Simulation summary

According to r2SCANh, VAl15Zn8O32 in R-3m, #166 has a computed VBM–CBM gap of 2.5 eV. At the HSE06 hybrid DFT level, Pr3Si2S8Cl in C2/c, #15 (remark: 4f levels left out) shows a computed minimum direct band gap of 3.73 eV and a computed Eg (with SOC) of 3.69 eV.